Computed values

At the LAK on r2SCAN geometries level, a Zn atom (bonded to 4 O; 2.77 Å from the defect) at interstitial H (charge -1; as H on metal; nearest metals Ga at 1.5 Å, Ga at 2.5 Å, Zn at 2.8 Å, Ga at 3.3 Å and Ga at 3.4 Å) in amorphous InGaZnO4 with a low mass density of 5.53 g cm⁻³ (remark: such values missed their lab check; a learned potential made the glass; usually not the lowest form at this charge; includes a lasting rearrangement of the glass) shows a quadrupole coupling C_Q of ⁶⁷Zn of -14.5 MHz.